Computed values

Compound, System, Theory, Remark, Result
gas-phase oxidative addition RhCp(CO) + CH4 → RhH(CH3)Cp(CO), -, transition-state theory with Eckart tunneling on PW6B95-D3(BJ)//ωB97X-D3(BJ), "the same calculation in ωB97M-V missed its lab check on rates; overstated, as the saddle lies below the reactants; may be far slower at low pressure", log₁₀ of the second-order rate constant (cm³ molecule⁻¹ s⁻¹) in the infinite-pressure limit at 100 °C -11.2; log₁₀ of the second-order rate constant (cm³ molecule⁻¹ s⁻¹) in the infinite-pressure limit at 200 °C -11.6; log₁₀ of the second-order rate constant (cm³ molecule⁻¹ s⁻¹) in the infinite-pressure limit at 300 °C -11.8; log₁₀ of the second-order rate constant (cm³ molecule⁻¹ s⁻¹) in the infinite-pressure limit at 400 °C -11.9
gas-phase reaction MoOF4 + SiF(OH)(OSiH3)2 → MoO(OSiF(OSiH3)2)F3 + HF, second reactant: a molecular model of a silanol beside a fluoride; surface modeled: silica, transition-state theory with Eckart tunneling on PBE0-D3(BJ)//ωB97X-D3(BJ) (ωB97X-V for some structures), not checked against measurements, log₁₀ of the second-order rate constant (cm³ molecule⁻¹ s⁻¹) in the infinite-pressure limit at 100 °C -18.2; log₁₀ of the second-order rate constant (cm³ molecule⁻¹ s⁻¹) in the infinite-pressure limit at 200 °C -17.8; log₁₀ of the second-order rate constant (cm³ molecule⁻¹ s⁻¹) in the infinite-pressure limit at 300 °C -17.5; log₁₀ of the second-order rate constant (cm³ molecule⁻¹ s⁻¹) in the infinite-pressure limit at 400 °C -17.3
gas-phase reaction MoCp2 + SiH3OH → MoH(OSiH3)Cp2, "second reactant: a molecular model of a lone silanol, in its smallest model; surface modeled: silica", transition-state theory with Eckart tunneling on PBE0-D3(BJ)//ωB97X-D3(BJ), "not checked against measurements; needs a change of spin, so may be far slower", "log10 k (k in cm³ molecule⁻¹ s⁻¹, 100 °C, singlet path, high-pressure limit) -20.2; log10 k (k in cm³ molecule⁻¹ s⁻¹, 200 °C, singlet path, high-pressure limit) -19.3; log10 k (k in cm³ molecule⁻¹ s⁻¹, 300 °C, singlet path, high-pressure limit) -18.6; log10 k (k in cm³ molecule⁻¹ s⁻¹, 400 °C, singlet path, high-pressure limit) -18.1"
gas-phase reaction H2O + Si(NH2)4 → NH3 + Si(OH)(NH2)3, second reactant: a molecular model of an amino group; surface modeled: silicon nitride, transition-state theory with Eckart tunneling on ωB97M-V//ωB97X-D3(BJ), not checked against measurements, log₁₀ of the second-order rate constant (cm³ molecule⁻¹ s⁻¹) in the infinite-pressure limit at 100 °C -23.7; log₁₀ of the second-order rate constant (cm³ molecule⁻¹ s⁻¹) in the infinite-pressure limit at 200 °C -21.6; log₁₀ of the second-order rate constant (cm³ molecule⁻¹ s⁻¹) in the infinite-pressure limit at 300 °C -20.1; log₁₀ of the second-order rate constant (cm³ molecule⁻¹ s⁻¹) in the infinite-pressure limit at 400 °C -19.0
gas-phase reaction Ru(C2H5)Cp(CO)2 + Si(NH2)4 → Ru(NH2)Cp(CO)2 + Si(NH2)3(CH2CH3), second reactant: a molecular model of an amino group; surface modeled: silicon nitride, transition-state theory with Eckart tunneling on ωB97M-V//ωB97X-D3(BJ), "not checked against measurements; another of the model's groups binds in the highest saddle, which may lie too low; part of the path wasn't followed, so the barrier may be higher", log₁₀ of the second-order rate constant (cm³ molecule⁻¹ s⁻¹) in the infinite-pressure limit at 100 °C -48.1; log₁₀ of the second-order rate constant (cm³ molecule⁻¹ s⁻¹) in the infinite-pressure limit at 200 °C -41.6; log₁₀ of the second-order rate constant (cm³ molecule⁻¹ s⁻¹) in the infinite-pressure limit at 300 °C -37.3; log₁₀ of the second-order rate constant (cm³ molecule⁻¹ s⁻¹) in the infinite-pressure limit at 400 °C -34.3
gas-phase oxidative addition Ir(MeCp) + NH3 → IrH(MeCp)(NH2), -, transition-state theory with Eckart tunneling on PBE0-D3(BJ)//ωB97X-D3(BJ), "the same calculation in ωB97M-V missed its lab check on rates; in ωB97M-V at 300 °C it's limited by collisions, so only an upper bound; needs a change of spin, so may be far slower; overstated, as the saddle lies below the reactants; may be far slower at low pressure; strong spin-orbit coupling is left out", log10 of the high-pressure-limit rate constant (cm³ molecule⁻¹ s⁻¹) for the triplet pathway at 100 °C -9.3; log10 of the high-pressure-limit rate constant (cm³ molecule⁻¹ s⁻¹) for the triplet pathway at 200 °C -9.2; log10 of the high-pressure-limit rate constant (cm³ molecule⁻¹ s⁻¹) for the triplet pathway at 300 °C -9.2; log10 of the high-pressure-limit rate constant (cm³ molecule⁻¹ s⁻¹) for the triplet pathway at 400 °C -9.1
the gas-phase abstraction Ir(MeCp)(cod) + OH → Ir(cyclo[CH2CH2CHCHCH2CHCHCH])(MeCp) + H2O, "cod: 1,5-cyclooctadiene", transition-state theory with Eckart tunneling on ωB97M-V//ωB97X-D3(BJ), "not checked against measurements; overstated, as the saddle lies below the reactants", log₁₀ of the second-order rate constant (cm³ molecule⁻¹ s⁻¹) in the infinite-pressure limit at 100 °C -11.1; log₁₀ of the second-order rate constant (cm³ molecule⁻¹ s⁻¹) in the infinite-pressure limit at 200 °C -11.6; log₁₀ of the second-order rate constant (cm³ molecule⁻¹ s⁻¹) in the infinite-pressure limit at 300 °C -11.9; log₁₀ of the second-order rate constant (cm³ molecule⁻¹ s⁻¹) in the infinite-pressure limit at 400 °C -12.1
the gas-phase reaction Al(CH3)3 + cyclo[OSiH2OSiH2OSiH2OSiH2] → Al(OSiH2OSiH2OSiH2OSiH2CH3)(CH3)2, second reactant: a molecular model of a siloxane ring of four Si; surface modeled: silica, transition-state theory with Eckart tunneling on PW6B95-D3(BJ)//ωB97X-D3(BJ), not checked against measurements, log₁₀ of the second-order rate constant (cm³ molecule⁻¹ s⁻¹) in the infinite-pressure limit at 100 °C -19.1; log₁₀ of the second-order rate constant (cm³ molecule⁻¹ s⁻¹) in the infinite-pressure limit at 200 °C -18.4; log₁₀ of the second-order rate constant (cm³ molecule⁻¹ s⁻¹) in the infinite-pressure limit at 300 °C -17.9; log₁₀ of the second-order rate constant (cm³ molecule⁻¹ s⁻¹) in the infinite-pressure limit at 400 °C -17.5
gas-phase formation of AlH(CH3O)(CH3) and CH4 from AlH(CH3)2 and CH3OH by protonolysis, -, transition-state theory with Eckart tunneling on PW6B95-D3(BJ)//ωB97X-D3(BJ), "the same calculation in ωB97M-V missed its lab check on rates; overstated, as the saddle lies below the reactants", log₁₀ of the second-order rate constant (cm³ molecule⁻¹ s⁻¹) in the infinite-pressure limit at 100 °C -12.2; log₁₀ of the second-order rate constant (cm³ molecule⁻¹ s⁻¹) in the infinite-pressure limit at 200 °C -12.6; log₁₀ of the second-order rate constant (cm³ molecule⁻¹ s⁻¹) in the infinite-pressure limit at 300 °C -12.8; log₁₀ of the second-order rate constant (cm³ molecule⁻¹ s⁻¹) in the infinite-pressure limit at 400 °C -13.0
the gas-phase ligand exchange Ir(CH2CHCH2)(CO)3 + Si2H6 → IrH(CO)3 + CH2CHCH2SiH2SiH3, -, transition-state theory with Eckart tunneling on PBE0-D3(BJ)//ωB97X-D3(BJ), "not checked against measurements; part of the path wasn't followed, so the barrier may be higher; one step's saddle wasn't found in DFT", log₁₀ of the second-order rate constant (cm³ molecule⁻¹ s⁻¹) in the infinite-pressure limit at 100 °C -27.0; log₁₀ of the second-order rate constant (cm³ molecule⁻¹ s⁻¹) in the infinite-pressure limit at 200 °C -24.4; log₁₀ of the second-order rate constant (cm³ molecule⁻¹ s⁻¹) in the infinite-pressure limit at 300 °C -22.7; log₁₀ of the second-order rate constant (cm³ molecule⁻¹ s⁻¹) in the infinite-pressure limit at 400 °C -21.4
bimolecular gas-phase abstraction step H + WF5 → WF4 + HF, -, transition-state theory with Eckart tunneling on PW6B95-D3(BJ)//ωB97X-D3(BJ), not checked against measurements; spin-contaminated; strong spin-orbit coupling is left out, log₁₀ of the second-order rate constant (cm³ molecule⁻¹ s⁻¹) in the infinite-pressure limit at 100 °C -18.0; log₁₀ of the second-order rate constant (cm³ molecule⁻¹ s⁻¹) in the infinite-pressure limit at 200 °C -16.9; log₁₀ of the second-order rate constant (cm³ molecule⁻¹ s⁻¹) in the infinite-pressure limit at 300 °C -16.0; log₁₀ of the second-order rate constant (cm³ molecule⁻¹ s⁻¹) in the infinite-pressure limit at 400 °C -15.4
exchange reaction MoBr4(g) + SiH2Cl2(g) → MoBr3Cl(g) + SiH2BrCl(g), -, transition-state theory with Eckart tunneling on ωB97M-V//ωB97X-D3(BJ), not checked against measurements, log₁₀ of the second-order rate constant (cm³ molecule⁻¹ s⁻¹) in the infinite-pressure limit at 100 °C -26.1; log₁₀ of the second-order rate constant (cm³ molecule⁻¹ s⁻¹) in the infinite-pressure limit at 200 °C -23.6; log₁₀ of the second-order rate constant (cm³ molecule⁻¹ s⁻¹) in the infinite-pressure limit at 300 °C -22.0; log₁₀ of the second-order rate constant (cm³ molecule⁻¹ s⁻¹) in the infinite-pressure limit at 400 °C -20.8
bimolecular gas-phase abstraction step SiH3 + MoCl4 → SiH3Cl + MoCl3, -, transition-state theory with Eckart tunneling on PW6B95-D3(BJ)//ωB97X-D3(BJ), "not checked against measurements; in ωB97M-V at 300 °C it's limited by collisions, so only an upper bound; overstated, as the saddle lies below the reactants", log₁₀ of the second-order rate constant (cm³ molecule⁻¹ s⁻¹) in the infinite-pressure limit at 100 °C -9.4; log₁₀ of the second-order rate constant (cm³ molecule⁻¹ s⁻¹) in the infinite-pressure limit at 200 °C -9.4; log₁₀ of the second-order rate constant (cm³ molecule⁻¹ s⁻¹) in the infinite-pressure limit at 300 °C -9.8; log₁₀ of the second-order rate constant (cm³ molecule⁻¹ s⁻¹) in the infinite-pressure limit at 400 °C -10.3
gas-phase formation of TaF4I and HF from TaF5 and HI by protonolysis, -, transition-state theory with Eckart tunneling on ωB97M-V//ωB97X-D3(BJ), this method missed its lab check on rates, log₁₀ of the second-order rate constant (cm³ molecule⁻¹ s⁻¹) in the infinite-pressure limit at 100 °C -18.8; log₁₀ of the second-order rate constant (cm³ molecule⁻¹ s⁻¹) in the infinite-pressure limit at 200 °C -17.6; log₁₀ of the second-order rate constant (cm³ molecule⁻¹ s⁻¹) in the infinite-pressure limit at 300 °C -16.7; log₁₀ of the second-order rate constant (cm³ molecule⁻¹ s⁻¹) in the infinite-pressure limit at 400 °C -16.1
gas-phase formation of BCl2OCHO and HCl from BCl3 and HCOOH by protonolysis, -, transition-state theory with Eckart tunneling on PBE0-D3(BJ)//ωB97X-D3(BJ), "the same calculation in ωB97M-V missed its lab check on rates; overstated, as the saddle lies below the reactants", log₁₀ of the second-order rate constant (cm³ molecule⁻¹ s⁻¹) in the infinite-pressure limit at 100 °C -13.0; log₁₀ of the second-order rate constant (cm³ molecule⁻¹ s⁻¹) in the infinite-pressure limit at 200 °C -13.3; log₁₀ of the second-order rate constant (cm³ molecule⁻¹ s⁻¹) in the infinite-pressure limit at 300 °C -13.4; log₁₀ of the second-order rate constant (cm³ molecule⁻¹ s⁻¹) in the infinite-pressure limit at 400 °C -13.5
addition RuO4(g) + CH3OH(g) → RuO3(CH3O)(OH)(g), -, transition-state theory with Eckart tunneling on PW6B95-D3(BJ)//ωB97X-D3(BJ), not checked against measurements; may be far slower at low pressure, log₁₀ of the second-order rate constant (cm³ molecule⁻¹ s⁻¹) in the infinite-pressure limit at 100 °C -29.4; log₁₀ of the second-order rate constant (cm³ molecule⁻¹ s⁻¹) in the infinite-pressure limit at 200 °C -26.1; log₁₀ of the second-order rate constant (cm³ molecule⁻¹ s⁻¹) in the infinite-pressure limit at 300 °C -23.9; log₁₀ of the second-order rate constant (cm³ molecule⁻¹ s⁻¹) in the infinite-pressure limit at 400 °C -22.3
gas-phase reaction Zr(N(CH3)2)4 + Si(NH2)4 → Zr(NHSi(NH2)3)(N(CH3)2)3 + HN(CH3)2, second reactant: a molecular model of an amino group; surface modeled: silicon nitride, transition-state theory with Eckart tunneling on PW6B95-D3(BJ)//ωB97X-D3(BJ), "not checked against measurements; another of the model's groups binds in the highest saddle, which may lie too low; overstated, as the saddle lies below the reactants", log₁₀ of the second-order rate constant (cm³ molecule⁻¹ s⁻¹) in the infinite-pressure limit at 100 °C -14.2; log₁₀ of the second-order rate constant (cm³ molecule⁻¹ s⁻¹) in the infinite-pressure limit at 200 °C -14.6; log₁₀ of the second-order rate constant (cm³ molecule⁻¹ s⁻¹) in the infinite-pressure limit at 300 °C -14.8; log₁₀ of the second-order rate constant (cm³ molecule⁻¹ s⁻¹) in the infinite-pressure limit at 400 °C -15.0
the gas-phase ligand exchange WCl5 + Zn(C2H5)2 → W(C2H5)Cl4 + Zn(C2H5)Cl, -, transition-state theory with Eckart tunneling on PBE0-D3(BJ)//ωB97X-D3(BJ), "not checked against measurements; overstated, as the saddle lies below the reactants; strong spin-orbit coupling is left out", log₁₀ of the second-order rate constant (cm³ molecule⁻¹ s⁻¹) in the infinite-pressure limit at 100 °C -13.1; log₁₀ of the second-order rate constant (cm³ molecule⁻¹ s⁻¹) in the infinite-pressure limit at 200 °C -13.7; log₁₀ of the second-order rate constant (cm³ molecule⁻¹ s⁻¹) in the infinite-pressure limit at 300 °C -14.1; log₁₀ of the second-order rate constant (cm³ molecule⁻¹ s⁻¹) in the infinite-pressure limit at 400 °C -14.3
gas-phase protolysis Mo(N(CH3)2)4 + CH3OH → Mo(N(CH3)2)3(CH3O) + HN(CH3)2, -, transition-state theory with Eckart tunneling on ωB97M-V//ωB97X-D3(BJ), this method missed its lab check on rates, log₁₀ of the second-order rate constant (cm³ molecule⁻¹ s⁻¹) in the infinite-pressure limit at 100 °C -16.2; log₁₀ of the second-order rate constant (cm³ molecule⁻¹ s⁻¹) in the infinite-pressure limit at 200 °C -15.8; log₁₀ of the second-order rate constant (cm³ molecule⁻¹ s⁻¹) in the infinite-pressure limit at 300 °C -15.5; log₁₀ of the second-order rate constant (cm³ molecule⁻¹ s⁻¹) in the infinite-pressure limit at 400 °C -15.3
the gas-phase ligand exchange GeCl4 + Al(N(CH3)2)3 → GeCl3N(CH3)2 + Al(N(CH3)2)2Cl, -, transition-state theory with Eckart tunneling on PBE0-D3(BJ)//ωB97X-D3(BJ), "not checked against measurements; overstated, as the saddle lies below the reactants", log₁₀ of the second-order rate constant (cm³ molecule⁻¹ s⁻¹) in the infinite-pressure limit at 100 °C -14.8; log₁₀ of the second-order rate constant (cm³ molecule⁻¹ s⁻¹) in the infinite-pressure limit at 200 °C -14.9; log₁₀ of the second-order rate constant (cm³ molecule⁻¹ s⁻¹) in the infinite-pressure limit at 300 °C -14.9; log₁₀ of the second-order rate constant (cm³ molecule⁻¹ s⁻¹) in the infinite-pressure limit at 400 °C -14.9
the gas-phase reaction SiCl(CH3)3 + Si(OOH)(OSiH3)3 → Si(CH3)3(OOSi(OSiH3)3) + HCl, second reactant: a molecular model of a hydroperoxide; surface modeled: silica, transition-state theory with Eckart tunneling on ωB97M-V//ωB97X-D3(BJ), not checked against measurements, log₁₀ of the second-order rate constant (cm³ molecule⁻¹ s⁻¹) in the infinite-pressure limit at 100 °C -30.6; log₁₀ of the second-order rate constant (cm³ molecule⁻¹ s⁻¹) in the infinite-pressure limit at 200 °C -27.7; log₁₀ of the second-order rate constant (cm³ molecule⁻¹ s⁻¹) in the infinite-pressure limit at 300 °C -25.7; log₁₀ of the second-order rate constant (cm³ molecule⁻¹ s⁻¹) in the infinite-pressure limit at 400 °C -24.4
oxidative addition reaction IrCl(CO)3 + H2O → IrH(OH)Cl(CO)3 in the gas phase, -, transition-state theory with Eckart tunneling on PBE0-D3(BJ)//ωB97X-D3(BJ), the same calculation in ωB97M-V missed its lab check on rates; may be far slower at low pressure, log₁₀ of the second-order rate constant (cm³ molecule⁻¹ s⁻¹) in the infinite-pressure limit at 100 °C -38.2; log₁₀ of the second-order rate constant (cm³ molecule⁻¹ s⁻¹) in the infinite-pressure limit at 200 °C -33.0; log₁₀ of the second-order rate constant (cm³ molecule⁻¹ s⁻¹) in the infinite-pressure limit at 300 °C -29.6; log₁₀ of the second-order rate constant (cm³ molecule⁻¹ s⁻¹) in the infinite-pressure limit at 400 °C -27.1
gas-phase reaction MoCl5 + Si(OH)(OSiH3)3 → Mo(OH)Cl4 + SiCl(OSiH3)3, second reactant: a molecular model of a lone silanol; surface modeled: silica, transition-state theory with Eckart tunneling on r2SCAN-D4//ωB97X-D3(BJ), not checked against measurements, log₁₀ of the second-order rate constant (cm³ molecule⁻¹ s⁻¹) in the infinite-pressure limit at 100 °C -24.2; log₁₀ of the second-order rate constant (cm³ molecule⁻¹ s⁻¹) in the infinite-pressure limit at 200 °C -22.9; log₁₀ of the second-order rate constant (cm³ molecule⁻¹ s⁻¹) in the infinite-pressure limit at 300 °C -21.9; log₁₀ of the second-order rate constant (cm³ molecule⁻¹ s⁻¹) in the infinite-pressure limit at 400 °C -21.3
addition MoO2Br2(g) + NH3(g) → Mo(NH2O)(OH)Br2(g), -, transition-state theory with Eckart tunneling on r2SCAN-D4//ωB97X-D3(BJ), "not checked against measurements; part of the path wasn't followed, so the barrier may be higher; needs a change of spin, so may be far slower; may be far slower at low pressure", log10 of the high-pressure-limit rate constant (cm³ molecule⁻¹ s⁻¹) for the triplet pathway at 100 °C -57.2; log10 of the high-pressure-limit rate constant (cm³ molecule⁻¹ s⁻¹) for the triplet pathway at 200 °C -47.9; log10 of the high-pressure-limit rate constant (cm³ molecule⁻¹ s⁻¹) for the triplet pathway at 300 °C -41.9; log10 of the high-pressure-limit rate constant (cm³ molecule⁻¹ s⁻¹) for the triplet pathway at 400 °C -37.7